DFT results

formula, symmetry, method, remark, highest Γ-point phonon frequency [cm^-1]
Cu₇P (copper phosphide), Fm3̄m, PET-MAD-S 1.6 (machine-learned potential), without LO-TO splitting, 262